Task: estimate the r2SCAN meta-GGA result for the (11-22) surface plane of SnSrTeO6 (space group P312).
Answer: surface formation energy 1.06 J/m2

Q: What does DFT (PBEsol) give for In7ZrV8O32 (space group C2/m)?
A: The highest magnetic moment on any atom is 0.14 μB, the magnetization is 0.02 T, the absolute DOS spin polarization at E_F is 54 % and the FM stabilisation energy against the most favourable competing order is 7 meV per magnetic atom.

Task: estimate the HSE06+D3 result for CuAlGeTe4 (space group I-4).
Answer: formation energy from the elements -0.25 eV atom⁻¹

Q: What does r2SCAN+rVV10 give for Bi4GeS7 (space group P-3m1)?
A: The average volume per atom is 25.1 Å³ per atom.

Q: What does r2SCAN+rVV10 give for Lu2B4O9 (space group P-1)?
A: The elongation of the equilibrium morphology is 1.079, the flatness of the equilibrium crystal habit is 1.22, the dominant facet family's share of the equilibrium crystal shape (ECS) area is 23 %, the average surface energy of the equilibrium crystal shape is 1.18 J/m2, the formation energy E_f of 5 nm NPs is -3.031 eV atom⁻¹ and the equilibrium morphology sphericity is 0.90.

Q: What does r2SCAN meta-GGA give for the (11-20) surface plane of AlLuO3 (space group P6_3cm)?
A: The VBM depth below vacuum is 5.92 eV.

Task: estimate the r2SCAN+rVV10 result for MoNb2O6 (space group P-31m).
Answer: compression modulus 196 GPa

Task: estimate the r2SCANh result for Zn3HgO4 (space group Pmn2_1).
Answer: average volume per atom 13.0 Å³ per atom

Q: What does r2SCAN meta-GGA give for Ga2Si3O9 (space group P63/mcm)?
A: The total magnetic moment per atom is 0.00 μB/atom.

Task: estimate the r2SCAN meta-GGA result for Nb3CaO6 (space group Immm).
Answer: crystallographic density D_x 5.65 g/cm3, ΔE vs. competing phases 12 meV atom⁻¹ and E_coh per atom 6.71 eV atom⁻¹

Q: What does HSE06 hybrid DFT give for GaCuTeS (space group Cc)?
A: The computed E_gap is 1.63 eV.

Q: What does r2SCAN+rVV10 give for Zr5GeSb3 (space group P6_3/mcm)?
A: The surface energy γ of the lowest-energy face in its most stable termination is 0.87 J/m2 and the Φ (lowest-energy face, lowest-energy termination) is 4.27 eV.

Task: estimate the r2SCAN+rVV10 result for ZnCeLiAs2 (space group P3m1).
Answer: modulus of rigidity 45 GPa and E 109 GPa

Q: What does r2SCAN+rVV10 give for the (103) surface plane of Bi2In5Te (space group I4/mcm)?
A: The surface formation energy is 0.48 J/m2.

Task: estimate the r2SCAN meta-GGA result for the (102) surface plane of SnGa4Sb2Te (space group I-42m).
Answer: surface formation energy 0.55 J/m2

Q: What does r2SCAN meta-GGA give for YNbGe (space group P4/nmm)?
A: The modulus of rigidity is 56 GPa and the E is 143 GPa.